Relaxed structures from a DFT study of SiH3CH3 adsorbed on Si-terminated PtSi(011) (axes b < a < c) precovered with 6.3 Cl per nm²

They can include metastable forms and reference structures, such as a clean host or a free molecule. Learned potentials proposed many of the starting structures, and made any amorphous part.

A slab (CCl10H6Pt48Si49), relaxed in rev-vdW-DF2 with the first 48 atoms held:
114
Lattice="13.2958 0 0 -5.9615 11.8844 0 0 0 27.5" pbc="T T F"
Si 6.135 1.099 6
Si 12.101 1.52 6
Si 1.321 4.07 6
Si 7.286 4.491 6
Si -3.494 7.041 6
Si 2.472 7.462 6
Si 4.988 10.012 6
Si -2.342 10.433 6
Pt 3.877 0.831 6.859
Pt 8.06 2.352 6.859
Pt -0.938 3.802 6.859
Pt 3.245 5.323 6.859
Pt 7.544 6.773 6.859
Pt -1.569 8.294 6.859
Pt 2.729 9.744 6.859
Pt 6.912 11.265 6.859
Pt 10.164 0.376 7.21
Pt 1.167 1.826 7.21
Pt 5.35 3.347 7.21
Pt 9.648 4.797 7.21
Pt 0.535 6.318 7.21
Pt 4.834 7.768 7.21
Pt -4.279 9.289 7.21
Pt 0.019 10.739 7.21
Si 7.906 0.108 8.069
Si 10.422 2.658 8.069
Si 3.091 3.079 8.069
Si 5.607 5.629 8.069
Si -1.723 6.051 8.069
Si 0.793 8.601 8.069
Si 6.758 9.022 8.069
Si -4.021 11.572 8.069
Si 4.608 0.151 9.099
Si 7.124 2.701 9.099
Si -0.206 3.122 9.099
Si 2.31 5.672 9.099
Si 8.275 6.093 9.099
Si -2.505 8.643 9.099
Si 3.461 9.065 9.099
Si 5.977 11.615 9.099
Pt 0.567 0.984 9.958
Pt 4.866 2.433 9.958
Pt 9.049 3.955 9.958
Pt 0.051 5.405 9.958
Pt 4.234 6.926 9.958
Pt 8.533 8.376 9.958
Pt -0.58 9.897 9.958
Pt 3.719 11.347 9.958
Pt 6.95 0.471 10.257
Pt 11.178 1.98 10.337
Pt 2.124 3.431 10.254
Pt 6.365 4.925 10.278
Pt -2.676 6.414 10.254
Pt 1.548 7.92 10.331
Pt 5.791 9.375 10.254
Pt -3.264 10.869 10.287
Si 2.855 1.296 11.084
Si 8.925 1.641 11.107
Si -1.937 4.283 11.14
Si 4.113 4.624 11.067
Si 6.523 7.239 11.076
Si -0.706 7.586 11.111
Si 1.727 10.224 11.134
Si 7.782 10.566 11.072
Si 0.716 4.603 12.219
Si 4.392 10.556 12.218
Si -0.471 1.238 12.294
Si 5.513 1.618 12.268
Si 7.965 4.173 12.275
Si 3.201 7.173 12.289
Si 9.183 7.572 12.269
Si -1.669 10.118 12.283
Pt 9.941 5.31 12.883
Pt 0.315 11.24 12.893
Pt 1.528 2.406 13.036
Pt 5.195 8.343 13.036
Pt 10.504 0.947 13.15
Pt 5.651 3.931 13.062
Pt 0.88 6.88 13.132
Pt -3.98 9.875 13.088
Pt 3.536 0.426 13.188
Pt 7.845 1.943 13.164
Pt 3.011 4.879 13.152
Pt 7.207 6.366 13.173
Pt -1.777 7.892 13.179
Pt 6.677 10.824 13.154
Pt -1.196 3.46 13.284
Pt 2.487 9.397 13.264
Si 1.268 0.184 14.117
Si 3.781 2.714 14.104
Si 9.82 3.157 14.111
Si 4.946 6.113 14.109
Si 7.437 8.651 14.107
Si 0.218 9.081 14.107
Si -0.478 5.442 14.517
Si 3.185 11.379 14.513
Cl 7.577 0.573 15.545
Cl -2.041 6.538 15.543
Cl 0.748 0.48 16.093
Cl 4.114 2.475 16.131
Cl 9.399 3.488 16.109
Cl 4.509 6.325 16.114
Cl 7.699 8.373 16.135
Cl -0.022 9.321 16.144
Cl 0.606 4.767 16.159
Cl 4.266 10.69 16.151
H -2.995 10.182 16.542
Si -2.929 10.117 18.032
H -0.852 11.479 18.272
H -2.377 8.78 18.41
H 3.653 0.595 18.485
H -4.318 10.217 18.574
C -1.86 11.502 18.712
H -1.758 11.418 19.804

A slab (CCl10H6Pt48Si49), relaxed in rev-vdW-DF2 with the first 48 atoms held:
114
Lattice="13.2958 0 0 -5.9615 11.8844 0 0 0 27.5" pbc="T T F"
Si 6.135 1.099 6
Si 12.101 1.52 6
Si 1.321 4.07 6
Si 7.286 4.491 6
Si -3.494 7.041 6
Si 2.472 7.462 6
Si 4.988 10.012 6
Si -2.342 10.433 6
Pt 3.877 0.831 6.859
Pt 8.06 2.352 6.859
Pt -0.938 3.802 6.859
Pt 3.245 5.323 6.859
Pt 7.544 6.773 6.859
Pt -1.569 8.294 6.859
Pt 2.729 9.744 6.859
Pt 6.912 11.265 6.859
Pt 10.164 0.376 7.21
Pt 1.167 1.826 7.21
Pt 5.35 3.347 7.21
Pt 9.648 4.797 7.21
Pt 0.535 6.318 7.21
Pt 4.834 7.768 7.21
Pt -4.279 9.289 7.21
Pt 0.019 10.739 7.21
Si 7.906 0.108 8.069
Si 10.422 2.658 8.069
Si 3.091 3.079 8.069
Si 5.607 5.629 8.069
Si -1.723 6.051 8.069
Si 0.793 8.601 8.069
Si 6.758 9.022 8.069
Si -4.021 11.572 8.069
Si 4.608 0.151 9.099
Si 7.124 2.701 9.099
Si -0.206 3.122 9.099
Si 2.31 5.672 9.099
Si 8.275 6.093 9.099
Si -2.505 8.643 9.099
Si 3.461 9.065 9.099
Si 5.977 11.615 9.099
Pt 0.567 0.984 9.958
Pt 4.866 2.433 9.958
Pt 9.049 3.955 9.958
Pt 0.051 5.405 9.958
Pt 4.234 6.926 9.958
Pt 8.533 8.376 9.958
Pt -0.58 9.897 9.958
Pt 3.719 11.347 9.958
Pt 6.952 0.469 10.259
Pt 11.163 1.956 10.299
Pt 2.129 3.441 10.299
Pt 6.365 4.923 10.26
Pt -2.69 6.409 10.267
Pt 1.559 7.917 10.288
Pt 5.806 9.386 10.282
Pt -3.278 10.885 10.264
Si 2.846 1.294 11.102
Si 8.925 1.635 11.102
Si -1.962 4.271 11.083
Si 4.12 4.629 11.088
Si 6.527 7.234 11.08
Si -0.689 7.59 11.074
Si 1.744 10.213 11.142
Si 7.773 10.588 11.122
Si -0.463 1.224 12.227
Si -1.647 10.092 12.232
Si 4.404 10.529 12.24
Si 5.53 1.629 12.261
Si 8.025 4.185 12.298
Si 0.725 4.617 12.284
Si 3.219 7.191 12.302
Si 9.2 7.508 12.274
Pt -3.982 9.79 12.892
Pt 0.319 11.238 12.884
Pt 5.674 3.944 13.03
Pt 10.501 0.914 13.118
Pt 1.505 2.391 13.12
Pt 10.036 5.337 13.058
Pt 0.897 6.929 13.085
Pt 5.221 8.351 13.065
Pt 3.589 0.468 13.162
Pt 7.851 1.928 13.161
Pt -1.223 3.402 13.166
Pt 3.013 4.896 13.181
Pt 7.235 6.359 13.166
Pt -1.79 7.809 13.153
Pt 2.474 9.394 13.3
Pt 6.723 10.886 13.273
Si 3.779 2.739 14.104
Si 9.808 3.103 14.115
Si -0.996 5.692 14.115
Si 4.977 6.108 14.106
Si 7.474 8.694 14.102
Si 0.166 9.102 14.089
Si 0.869 0.514 14.501
Si 3.178 11.374 14.527
Cl 7.553 0.562 15.547
Cl -3.425 11.463 15.531
Cl -0.489 9.388 16.035
Cl 4.206 2.561 16.12
Cl 9.509 3.368 16.14
Cl -0.616 5.438 16.126
Cl 4.669 6.274 16.135
Cl 7.884 8.392 16.106
Cl -0.173 1.232 16.153
Cl 4.282 10.749 16.178
H 2.279 8.073 16.777
Si 2.171 8.402 18.229
H 1.776 9.837 18.358
H 4.618 8.644 18.64
H 1.082 7.562 18.815
H 4.058 7.016 19.089
C 3.798 8.084 19.112
H 3.736 8.393 20.165

A slab (CCl10H6Pt48Si49), relaxed in rev-vdW-DF2 with the first 48 atoms held:
114
Lattice="13.2958 0 0 -5.9615 11.8844 0 0 0 27.5" pbc="T T F"
Si 6.135 1.099 6
Si 12.101 1.52 6
Si 1.321 4.07 6
Si 7.286 4.491 6
Si -3.494 7.041 6
Si 2.472 7.462 6
Si 4.988 10.012 6
Si -2.342 10.433 6
Pt 3.877 0.831 6.859
Pt 8.06 2.352 6.859
Pt -0.938 3.802 6.859
Pt 3.245 5.323 6.859
Pt 7.544 6.773 6.859
Pt -1.569 8.294 6.859
Pt 2.729 9.744 6.859
Pt 6.912 11.265 6.859
Pt 10.164 0.376 7.21
Pt 1.167 1.826 7.21
Pt 5.35 3.347 7.21
Pt 9.648 4.797 7.21
Pt 0.535 6.318 7.21
Pt 4.834 7.768 7.21
Pt -4.279 9.289 7.21
Pt 0.019 10.739 7.21
Si 7.906 0.108 8.069
Si 10.422 2.658 8.069
Si 3.091 3.079 8.069
Si 5.607 5.629 8.069
Si -1.723 6.051 8.069
Si 0.793 8.601 8.069
Si 6.758 9.022 8.069
Si -4.021 11.572 8.069
Si 4.608 0.151 9.099
Si 7.124 2.701 9.099
Si -0.206 3.122 9.099
Si 2.31 5.672 9.099
Si 8.275 6.093 9.099
Si -2.505 8.643 9.099
Si 3.461 9.065 9.099
Si 5.977 11.615 9.099
Pt 0.567 0.984 9.958
Pt 4.866 2.433 9.958
Pt 9.049 3.955 9.958
Pt 0.051 5.405 9.958
Pt 4.234 6.926 9.958
Pt 8.533 8.376 9.958
Pt -0.58 9.897 9.958
Pt 3.719 11.347 9.958
Pt 6.953 0.469 10.259
Pt 11.163 1.956 10.299
Pt 2.129 3.441 10.299
Pt 6.365 4.924 10.261
Pt -2.69 6.409 10.267
Pt 1.559 7.917 10.288
Pt 5.806 9.386 10.281
Pt -3.278 10.885 10.264
Si 2.846 1.294 11.102
Si 8.925 1.636 11.102
Si -1.962 4.271 11.083
Si 4.12 4.629 11.089
Si 6.527 7.234 11.081
Si -0.689 7.59 11.073
Si 1.745 10.213 11.141
Si 7.773 10.588 11.122
Si -0.463 1.224 12.227
Si -1.648 10.093 12.232
Si 4.405 10.53 12.24
Si 5.529 1.63 12.261
Si 8.023 4.186 12.299
Si 0.724 4.617 12.284
Si 3.219 7.191 12.302
Si 9.198 7.508 12.275
Pt -3.982 9.79 12.892
Pt 0.32 11.239 12.883
Pt 5.673 3.945 13.032
Pt 10.5 0.915 13.117
Pt 1.504 2.392 13.12
Pt 10.035 5.338 13.058
Pt 0.897 6.93 13.083
Pt 5.221 8.352 13.066
Pt 3.588 0.468 13.162
Pt 7.85 1.928 13.16
Pt -1.224 3.403 13.166
Pt 3.012 4.896 13.18
Pt 7.234 6.36 13.168
Pt -1.79 7.809 13.152
Pt 2.475 9.395 13.3
Pt 6.723 10.887 13.273
Si 3.778 2.74 14.105
Si 9.807 3.104 14.114
Si -0.997 5.693 14.115
Si 4.975 6.109 14.11
Si 7.473 8.695 14.103
Si 0.166 9.102 14.086
Si 0.867 0.516 14.502
Si 3.175 11.378 14.526
Cl -3.426 11.464 15.531
Cl 7.549 0.56 15.553
Cl -0.49 9.385 16.032
Cl 4.205 2.562 16.12
Cl 9.506 3.369 16.139
Cl -0.613 5.439 16.125
Cl 4.656 6.278 16.136
Cl 7.886 8.392 16.105
Cl -0.174 1.235 16.154
Cl 4.283 10.758 16.177
H 2.258 8.252 16.811
Si 2.371 8.293 18.298
H 2.166 10.761 18.57
H 3.817 8.168 18.656
H 1.648 7.105 18.846
H 0.588 9.969 18.796
C 1.664 9.883 19.003
H 1.803 9.915 20.093
